DFT results

When substitutional Cu on the Ta site in amorphous Cu50Ta50 (mean over sites) is calculated with PBEsol on r2SCAN geometries (remark: the same calculation in r2SCAN missed its lab check; a learned potential made the glass; only 2 sites gave a value; sites were chosen for an easy hop of the host's atom), the vacancy-hop activation energy relative to Ta self-diffusion (migration barrier difference minus binding energy) is 0.27 eV.
When the reaction Be (adatom) + Al (top layer) → Be (top layer) + Al (adatom) (incorporation of an adatom) on clean AlN (11-20) (1.07 nm² cell) is calculated with r2SCAN+rVV10, the mean adatom–host bond distance for beryllium is 2.35 Å and the average distance from the top-layer Be atom to its bonded host neighbors is 1.82 Å.
We ran RPBE//r2SCAN+rVV10 on the removal of one surface atom as SiF(g) on Si(110):H (one H per top Si atom) after 7.2 nm⁻² of the H is displaced by F (1.25 nm² cell) (remark: not checked against measurements; an upper bound) and found that its removal energy of the most easily removed site found, with surface species providing any ligands is 4.43 eV.
We ran r2SCAN ΔSCF on r2SCAN+rVV10 geometries on a surface Ti atom (bonded to 8 Si, and to Cl and Ta of the adsorbate; level with the adsorbate-free surface's top heavy atom; one of 2 alike) beside reacted TaCl5 (split into Cl4Ta (on Si and Ti) and Cl (on Ti)) on bare C54-TiSi2(001) (coverage 0.64 per nm²) (remark: its lab check passed, but had no case like this; the thin slab distorts; the surface is metastable, as it has a lower form; other products may be lower) and found that its Ti 2p3/2 CLS relative to the substrate component is 0.66 eV, its Ti 2p3/2 CLS in the initial-state approximation, relative to the substrate peak is 0.96 eV and its Ti 2p3/2 XPS shift due to final-state effects, measured from the substrate's own peak is -0.30 eV.
When Sn on Se's site in zinc-blende ZnSe (F-43m) is calculated with r2SCAN with HSE06 band edges (remark: may be too deep), the zero-phonon line for electron capture in charge state +1 is 1.49 eV, the relaxation energy E_rel (electron capture, initial charge +1) is 0.50 eV, the mean phonon energy ħω for electron capture at q = +1 is 16 meV, the S (Huang–Rhys, lower bound) for e⁻ capture at q = +1 is 30.7, the configuration-coordinate crossing-point barrier for electron capture by the +1 charge state is 0.50 eV and the photoluminescence linewidth at 300 K for recombination of a conduction-band electron with the defect in charge state +1 is 0.38 eV.
We ran r2SCAN meta-GGA on a surface monovacancy on (310)-oriented bcc W (ideal cut) (remark: this method missed its lab check on pure metals' adatoms) and found that its activation energy for migration along [001] is 2.11 eV, its E_a (E_f + E_m) for diffusion along [001] is 2.38 eV, its migration energy E_m for motion across [001] is 2.84 eV and its sum of the formation and migration energies for diffusion across [001] is 3.11 eV.
We ran transition-state theory on HSE06-D3(BJ)//r2SCAN+rVV10 on the reaction GaCl3(g) + H* → GaCl2* + HCl(g) (exchange with a surface group; the two bonds swap partners) at a surface Ge atom next to Ge on H-terminated Si(001)-(2×1) (2.36 nm² cell) (remark: not checked against measurements) and found that its log k (base 10, s⁻¹) referenced to the adsorbed state, T = 800 °C is 8.3 and its log k (base 10, s⁻¹) referenced to the adsorbed state, T = 1000 °C is 9.0.
When a β-Ga2O3(001) slab in vacuum (6 cation layers, bulk space group C2/m) (indexed on a 12.2 × 3.0 × 5.8 Å cell, 2×1 cell, with 2 H2O taken up on each face per 37 Å² cell) is calculated with PBEsol on r2SCAN+rVV10 geometries (remark: the same calculation in r2SCAN+rVV10 missed its lab check), the E_surf (mean of both faces, relative to the crystal and free H2O at 0 K) is -0.23 J/m² and the E_ads per H2O on the clean slab (negative if exothermic) is -1.918 eV.
We ran transition-state theory on optB88-vdW//r2SCAN+rVV10 on HfCl4 adsorbed on a full inhibitor layer of aniline (bound by aniline → C6H6N* + H*; 2.7 per nm²), less one molecule per cell, on adsorbate-free (010) face of NiSi (Miller indices referred to the Pnma cell with b shortest) (1.13 nm² cell, gas at 10 Pa) (remark: not checked against measurements; the slab has a lower form; with estimated vibrations) and found that its log10 of the equilibrium fractional coverage of the molecular (non-dissociated) precursor state at 250 °C, ignoring its reactions is -1.4.
We ran LAK on F on O's site in a stack of monoclinic HfO2(001) between Ti3AlC(001) electrodes (2.7 Å from the electrode's outer plane at interface 1, at a site bonded to 2 Hf + 1 Ti, 7.5×10¹³ per cm²) (remark: one site in one model; the defect moves or rebonds away from this site; only its sign was checked against measurements) and found that its ΔΦ_e, positive for increasing effective work function is 0.08 eV.
We ran HSE06 on r2SCAN geometries on an H atom (neighbours In at 1.78 Å (which has 3 O); nearest O at 2.73 and 2.77 Å) at an O vacancy holding one H (charge 0; as H on metal; the missing O was bonded to 4 In; nearest metals In at 2.1 Å, In at 2.2 Å, In at 2.6 Å, In at 2.7 Å and Ga at 3.6 Å) in amorphous InGaZnO4 of low density (5.53 g/cm³) (remark: not checked against measurements; a learned potential made the glass; this form is never the stable one in HSE06) and found that its ¹H Fermi contact hyperfine coupling is 64.7 MHz, its principal ¹H hyperfine coupling constant of least magnitude is 63.2 MHz, its principal hyperfine parameter A_ii of ¹H (second largest in magnitude) is 64.1 MHz and its principal value of A(¹H) with the largest magnitude is 66.8 MHz.
When an added Tl atom in a-SiO2 (charge +1, mean over cells) is calculated with r2SCAN meta-GGA (remark: a learned potential made the glass), the QTAIM charge of Tl at the transition state of migration is 0.86 e, the transition-state total magnetic moment for migration is 0 Bohr magnetons, the Tl nearest-neighbor distance at the top of the migration barrier is 2.63 Å and the transition-state strain energy of the glass matrix for migration is 0.57 eV.
We ran ωB97M(2) with measured sublimation enthalpies and rev-vdW-DF2's formation energy of the solid on the reaction 4 AlH3(N(CH3)3)(g) + NiCp(NO)(g) → NiAl3(s) + AlCp(g) + 4 N(CH3)3(g) + 7/2 H2(g) + NH3(g) + H2O(g) (remark: the same calculation in ωB97M-V missed its lab check) and found that its enthalpy of reaction at 298 K is -3.07 eV.
When the reaction Rh(EtCp)(cod)* → Rh(cod)* + (EtCp)* on Rh(111) (cod: 1,5-cyclooctadiene) is calculated with harmonic transition-state theory on RPBE//rev-vdW-DF2 (remark: the path may rise further; only an estimate, as no saddle converged), the common logarithm of the rate constant of the back reaction in s⁻¹ per site, at 300 °C and unit coverages is -6.2 and the log10 γ at 300 °C, γ = reaction probability per gas-surface collision is -15.0.
We ran DFT (PBEsol) on wurtzite Al0.75Sc0.25N containing 8.33 at.% lanthanum relative to total cations ((0001) film at +2% biaxial strain, one quasi-random Al32Sc12La4N48 cell) (remark: not checked against measurements) and found that its stiffened longitudinal acoustic velocity along c is 7.91 km s⁻¹.
We ran r2SCAN meta-GGA on a silicon atom occupying an yttrium lattice site (Si_Y) in cubic Y2O3 (Ia-3) (charge -1, on the Y site with 6 O at 2.25 to 2.33 Å) (remark: such values missed their lab check, which had only other elements) and found that its initial-state Y 3d core-level binding energy shift relative to pristine bulk for an atom 3.4 Å from the defect center (3rd highest value among 3 inequivalent site types at that distance) is -0.20 eV, its Y 3d BE(defective) − BE(pristine), initial state only, single atom, 2nd highest value of 3 kinds of site at 3.4 Å from the defect centre is -0.11 eV, its initial-state ΔE_B(Y 3d), defective minus perfect crystal, for a single atom 3.4 Å from the defect centre (highest signed value of 3 site types there) is 0.04 eV, its initial-state Y 3d BE shift vs. pristine bulk (one atom, 3.5 Å from defect center) is -0.28 eV, its initial-state Y 3d ΔBE referenced to the defect-free host (1 atom, distance to defect center 3.6 Å, algebraic minimum over 2 nonequivalent sites at that distance) is -0.18 eV and its Y 3d BE shift vs. defect-free bulk in the initial-state approximation (single atom 3.6 Å from the defect centre, higher-valued of 2 environments at this distance) is -0.07 eV.
We ran scalar-relativistic r2SCAN on the Si + Sn system (two neutral atoms in free space) (lowest electronic state found, spin-unrestricted) and found that its net unpaired electron count at an internuclear distance of 0.7 Å is 0.00, its net unpaired electron count at an internuclear distance of 0.8 Å is 0.00, its net unpaired electron count at an internuclear distance of 0.9 Å is 0.00, its net unpaired electron count at an internuclear distance of 1 Å is 0.00, its net unpaired electron count at an internuclear distance of 1.1 Å is 0.00 and its net unpaired electron count at an internuclear distance of 1.2 Å is 0.00.
When interstitial copper (Cu_i) in low quartz (SiO2) (charge +2, spin 1/2, about C1 symmetry) is calculated with HSE06 hybrid DFT, the total spin population on the Cu atoms is 0.78 electrons, the total spin population on the O atoms is 0.22 electrons and the total spin population on the Si atoms is 0.00 electrons.
When the reaction Al(C2H5)(dmap)* → Al(dmap)* + C2H5* on Al/Ni-terminated NiAl(110) (dmap: 1-dimethylamino-2-propoxide) is calculated with rev-vdW-DF2, the Al-C bond length in the transition state (breaking bond) is 2.68 Å, the magnitude of the imaginary frequency at the transition state in the rigid-slab approximation is 100 1/cm, the net adsorbate charge at the transition state from Bader analysis is 0.16 e and the ΔZPE‡ (forward) is -0.04 eV.
When CH2NH2* → CH2* + NH2* on Si-terminated Mo3Si(110) is calculated with RPBE//rev-vdW-DF2, the intrinsic activation energy of the surface step, from the adsorbed reactant is 1.21 eV.
When the intrinsic stacking fault on (111) in InAs (F-43m) (under 3% tensile strain along the plane's normal, counting the work against that constant stress, repeated every 51 Å) is calculated with TASK on r2SCAN geometries (remark: not checked against measurements; a shift away from the gap comes only from the repetition), the calculated narrowing of the energy gap E_g is -0.006 eV, the valence band edge shift with respect to the perfect crystal is 0.005 eV and the conduction band minimum relative to that of the pristine bulk is 0.011 eV.
When the (210) surface of HfSi (Pnma) (outer planes as cut: Si2/Si2/Hf2/Hf2 at depths of 0.0/1.7/1.9/2.4 Å, axes: 6.9 × 3.8 × 5.2 Å) is calculated with optB88-vdW//rev-vdW-DF2 (remark: not checked against measurements), the vacuum work function is 5.10 eV.
When slip by 1/2[1-10] on the (111) plane in Au (Fm-3m) is calculated with r2SCAN meta-GGA (remark: not checked against measurements), the γ_usf with in-plane atomic positions held fixed and relaxation along the plane normal is 223 mJ/m², the normalised shear displacement at the peak of the γ-line, out-of-plane relaxation only is 0.5 and the theoretical shear strength from the maximum slope of the γ-surface slip path, with relaxation only perpendicular to the slip plane is 2.55 GPa.
We ran r2SCAN + harmonic transition-state theory on a Si dangling bond (backed by two O and one Si) near the interface of SiO2 on Si(110) (1.4 Å into the amorphous SiO2 from interface 1, total charge 0, reaction: Si-H → bare Si + H in a nearby bond) (remark: one path at one site in one model; the bonds that change differ from those named; a lower spin state wasn't relaxed; only H's modes are counted, with one too many at the saddle; no tunnelling; the same calculation in HSE06 missed its lab check) and found that its forward H/D kinetic isotope effect at 125 °C is 1.7, its forward H/D kinetic isotope effect at 400 °C is 1.3, its hydrogen/deuterium rate ratio of the back reaction at 125 °C is 1.5 and its hydrogen/deuterium rate ratio of the back reaction at 400 °C is 1.2.
We ran r2SCAN-D4//PBE0-D3(BJ) on the gas-phase reaction VCp2 + H2O → VCp(OH) + CpH (remark: not checked against measurements; the saddle lies below the separated products; the barrier from the reactants' complex may be much higher) and found that its Δ‡H (one step, 298 K, from separated reactants) is 88.0 kJ/mol.
We ran ωB97M(2)//PBE0-D3(BJ) on the gas-phase reaction AlH2(Me-amd) → AlH2 + Me-amd (Me-amd: N,N'-dimethylacetamidinate) (remark: not checked against measurements) and found that its heat of reaction, ΔH, at 298 K is 506.7 kJ/mol.
When a Ga atom (bonded to 4 O; 2.67 Å from the defect) at interstitial H (charge -1; as H on metal; nearest metals Ga at 1.6 Å, In at 1.9 Å, Ga at 2.7 Å, In at 2.9 Å and Ga at 3.0 Å) in amorphous In-Ga oxide (In:Ga = 1:1) is calculated with LAK on r2SCAN geometries (remark: such values missed their lab check; a learned potential made the glass; usually not the lowest form at this charge), the gallium-71 quadrupolar coupling C_Q is 15.4 MHz.
When interstitial nitrogen (N_i) in sapphire (Al2O3) (in the lowest form on its migration path) is calculated with r2SCAN meta-GGA (remark: not checked against measurements), the relaxation volume in charge state -3 with the Fermi level at the valence band maximum is 16.0 Å^3 and the relaxation volume in charge state -3 with the Fermi level at the conduction band minimum is -7.9 Å^3.
When polar orthorhombic (Pca21) ZrO2 with Al on 6.25% of the cation sites and compensating vacancies on 1.56% of the O sites ((001) film at -3% biaxial strain, one quasi-random Zr30Al2O63 cell, uniform polarization reversal with oxygen crossing the cation planes, through Pbcm) is calculated with HSE06 on r2SCAN+rVV10 geometries (remark: not checked against measurements), the energy barrier for polarization reversal is 122.7 meV per formula unit.
When the gas-phase ion-pair formation e⁻ + TiCl3(NC4H8) → TiCl3⁻ + NC4H8⁺ (rearranged) + e⁻ (ligand: pyrrolidino) is calculated with PBE0-D3(BJ)//ωB97X-D3(BJ) (remark: not checked against measurements), the thermochemical onset at 0 K is 6.25 eV.
We ran r2SCAN ΔSCF on r2SCAN+rVV10 geometries on an F atom (bonded to Si of the surface) of reacted SiF4 (split into F3Si (on N) and F (on Si)) on amorphous Si3N4 with NH2 and NH surface densities of 4.3 and 4.3 nm⁻², respectively (coverage 0.86 per nm²) (remark: not checked against measurements; one small patch, and a learned potential made the glass; the surface is metastable, as it has a lower form; other products may be lower) and found that its F 1s binding energy shift relative to F bonded to Si in gas-phase SiF4 is -4.73 eV, its F 1s XPS shift due to initial-state effects, relative to Si-bound F in SiF4 vapor is -2.50 eV and its final-state effect on the F 1s core-electron binding energy shift from F bonded to Si in gaseous SiF4 is -2.23 eV.
When the C6H4NO2⁻ anion in water (singlet; ligand, in any protonation state: picolinate) is calculated with B3LYP-D4/C-PCM with no outer waters, the harmonic frequency of the highest-energy normal mode is 3228 1/cm.